DFT results

formula, space group, system, functional, remark, result
Si4SnGe3, P-43m, -, PET-OMAD-S (machine-learned potential), -, volume 22.6 Å³/atom
TaNbAl6, "C2/m, #12", "mercury substituting for aluminum (next to 8 Al, 3 Nb and 1 Ta), site fraction 1/18", DFT-r2SCAN, doubtful: it includes the strain energy of another functional's geometry, substitution energy E_sub 1.40 eV
MgZnSe2, "R3m, #160", "gallium substituting for magnesium, site fraction 1/7", DFT-PBE, -, net spin magnetisation per cell 0.924 Bohr magnetons; maximum spin magnetic moment on a single atom 0.223 Bohr magnetons
TaNbP2O10, "P4mm, #99", "neutral tantalum-on-phosphorus antisite, 28-atom supercell, referenced to the pure elements", DFT (LDA), doubtful: it includes the strain energy of another functional's geometry, defect formation energy -1.46 eV